Simulation summary

Co3 Ni2 Y1 in P6/mmm by DFT-PBEsol -> average volume per atom 13 Å³ per atom